DFT results

[r2SCAN+rVV10] Fd-3m LiZn(111) on P-3m1 HfS2(0001) (remark: this method failed a lab check: work of separation): work of separation per unit area = 0.863 J m⁻²
[r2SCAN+rVV10 with HSE06 band edges] hexagonal Mg(10-10)/HfO2(010) (Pbca) stack (remark: this method failed a lab check: a barrier's change between two metals on one substrate): E_c − E_F at the interface = 0.657 eV, E_F − E_v at the interface = 5.35 eV
[r2SCAN+rVV10] Pnma GeSe(100) on R-3c Ga2O3(10-11): work of separation per unit area = 0.514 J m⁻², smallest cross-interface atomic separation = 1.95 angstrom, interface dipole (ID) = -0.439 eV
[r2SCAN+rVV10 with HSE06 band edges] Fm-3m CaO(100) on F-43m ZnTe(110): valence band offset E_v(film) − E_v(substrate) = -1.79 eV, conduction band offset E_c(film) − E_c(substrate) = 1.49 eV
[a dielectric-dependent hybrid + spin-orbit coupling] Sr0.5Pb0.5HfO3–PbHfO3 heterointerface on PbHfO3(001): valence band offset E_v(first layer) − E_v(second layer) = 0.0252 eV, calculated band gap of the first layer = 4.30 eV, calculated band gap of the second layer = 3.48 eV
[r2SCAN+rVV10 with HSE06 band edges] tetragonal Ta2Se(001)/tetragonal LaOBr(001) stack (remark: this method failed a lab check: a barrier's change between two metals on one substrate): E_c − E_F at the interface = 1.11 eV, E_F − E_v at the interface = 3.91 eV
[HSE06 + spin-orbit coupling] Al0.1875Ga0.8125As–GaAs heterointerface on GaAs(001): conduction band offset E_c(second layer) − E_c(first layer) = -0.119 eV, valence band offset E_v(first layer) − E_v(second layer) = -0.110 eV, calculated band gap of the first layer = 1.53 eV, calculated band gap of the second layer = 1.30 eV
[r2SCAN+rVV10] monoclinic TiS3(001)/cubic CaF2(111) stack, fit 2: work of separation per unit area = 0.313 J m⁻², smallest cross-interface atomic separation = 3.11 angstrom, interface dipole (ID) = -0.0124 eV